With PBEsol, we obtain for the polar o-phase of Hf0.25Zr0.75O2 (Pca2₁) (0 GPa, Zr24Hf8O64 quasirandom supercell, single configuration) a mean static permittivity (at fixed strain) of 25.3, a static permittivity along the long axis a (at fixed strain) of 22.0, a static permittivity along b (at fixed strain) of 27.9 and a static permittivity along the polar axis c (at fixed strain) of 26.0.